Calculated properties

Crystal; Symmetry; System; Theory; Remark; Result; experimental value
HfMn4In; F-43m; Ti_Hf defect, 1 of 4 replaced; PBEsol+DMFT; -; "largest lasting moment of a d shell in the paramagnet 2.909 μB; largest instantaneous moment of a d shell 3.275 μB"; -
YbPb; P4/mmm; (110) surface, 12.5 Å film; hybrid DFT (HSE06); -; theoretical band gap 0.00 eV; -
Sr2HfBiO6; P21/c; -; HSE12+SOC; doubtful: a missing or small moment may come from starting with too little spin, or none; theoretical band gap 0.00 eV; -
hcp Au; P63/mmc; (11-20) surface, 8.5 Å film; HSE03; doubtful; work function 4.93 eV; Au (Fm-3m): work function 5.3 eV (approximate)
Cd2ZnS2Te; P3m1; (11-20) facet, film 8.3 angstroms in thickness; HSE03+SOC; -; theoretical band gap 1.90 eV; -
AgSO4; P-1; P_S defect, 1 of 6 replaced; DFT (r2SCAN); -; "lattice constant a 4.721 Å; lattice constant b 4.762 Å; lattice constant c 8.105 Å; mean distance from the doped site to its 4 nearest neighbours 1.541 Å; change in volume per atom -0.108 %"; -
YbPtGe; Pnma; (010) facet, film 8.7 angstroms in thickness; r²SCAN+D3(BJ)-ATM; doubtful; density of states within about 0.2 eV of the Fermi level 2.651 states/eV per atom; -
RhClI2; C2/m; -; r²SCAN+D3(BJ); -; energy of formation -0.71 eV/atom; -